Calculated properties

formula; symmetry; system; experiment; theory; result
Te1 Zn1; -; -2.4% strain applied along the [110] axis; "unstrained Te1 Zn1 (F-43m): hole mobility = 100 cm²/(V s) (298 K); unstrained Te1 Zn1 (sphalerite, F-43m): electron mobility = 340 cm²/(V s) (298 K)"; PBEsol on HSE06 bands + spin-orbit coupling; "orientation-averaged electron mobility at 300 K 1267 cm²/Vs; electron mobility μe in the loading direction at T = 300 K 1226 cm²/Vs; average electron mobility perpendicular to the stress at 300 K 1288 cm²/Vs; directionally averaged hole mobility at 300 K 235.4 cm²/Vs; longitudinal hole mobility μh (along the stress, T = 300 K) 400.1 cm²/Vs; 300 K mobility of holes averaged over directions perpendicular to the stress 153.0 cm²/Vs"
hexagonal Mg3 O4 Zn1; P-6m2; -; -; PBEsol on HSE06 bands + spin-orbit coupling; "orientation-averaged electron mobility at 300 K 218.9 cm²/Vs; μe in the basal plane at 300 K 231.9 cm²/Vs; c-axis electron mobility μn (300 K) 193.0 cm²/Vs; average electron mobility in the strained plane at 300 K 231.9 cm²/Vs; 300 K electron mobility, perpendicular to the plane of strain 193.0 cm²/Vs"
MgZn2S3; P3m1; -; -; PBEsol on HSE06 bands + spin-orbit coupling; "orientation-averaged electron mobility at 300 K 347.0 cm²/Vs; μe in the basal plane at 300 K 354.9 cm²/Vs; c-axis electron mobility μn (300 K) 331.2 cm²/Vs; average electron mobility in the strained plane at 300 K 354.9 cm²/Vs; 300 K electron mobility, perpendicular to the plane of strain 331.2 cm²/Vs; directionally averaged hole mobility at 300 K 21.70 cm²/Vs"
ZrRhSb; F-43m; +0.5% biaxial strain in the (110) plane; -; PBEsol on HSE06 bands + spin-orbit coupling; "orientation-averaged electron mobility at 300 K 30.49 cm²/Vs; average electron mobility in the strained plane at 300 K 30.96 cm²/Vs; 300 K electron mobility, perpendicular to the plane of strain 29.54 cm²/Vs; directionally averaged hole mobility at 300 K 175.2 cm²/Vs; hole mobility at 300 K averaged over directions in the strained plane 134.8 cm²/Vs; hole mobility perpendicular to the strained plane at 300 K 255.8 cm²/Vs"
zinc-blende GaN; F-43m; -; electron mobility = 760 cm²/(V s) (β, 300 K), hole mobility = 350 cm²/(V s) (zincblende, 300 K, p-type, acceptor concentration 1e13 cm-3); PBEsol on HSE06 bands + spin-orbit coupling; "orientation-averaged electron mobility at 300 K 2087 cm²/Vs; directionally averaged hole mobility at 300 K 92.85 cm²/Vs"
trigonal Al1 B1 P1 Sb1; P3m1; (0001) in-plane biaxial strain of +2%; -; PBEsol on HSE06 bands + spin-orbit coupling; "orientation-averaged electron mobility at 300 K 331.1 cm²/Vs; average electron mobility in the strained plane at 300 K 339.7 cm²/Vs; 300 K electron mobility, perpendicular to the plane of strain 313.8 cm²/Vs; directionally averaged hole mobility at 300 K 1078 cm²/Vs; hole mobility at 300 K averaged over directions in the strained plane 1398 cm²/Vs; hole mobility perpendicular to the strained plane at 300 K 439.0 cm²/Vs"
rhombohedral Ba1 Sn1 Te2; R-3m; -; -; PBEsol on HSE06 bands + spin-orbit coupling; "orientation-averaged electron mobility at 300 K 115.0 cm²/Vs; μe in the basal plane at 300 K 147.5 cm²/Vs; c-axis electron mobility μn (300 K) 49.89 cm²/Vs; directionally averaged hole mobility at 300 K 35.46 cm²/Vs; μh,ab (300 K) 40.80 cm²/Vs; 300 K hole mobility along the crystallographic c axis 24.79 cm²/Vs"
SrCaGe; F-43m; -; -; PBEsol on HSE06 bands + spin-orbit coupling; orientation-averaged electron mobility at 300 K 77.84 cm²/Vs